Formula	Symmetry	Theory	Formation energy [eV/atom]
NaCrSe$_2$	R$\bar{3}$m	MACE-MPA-0 (machine-learned potential)	-0.81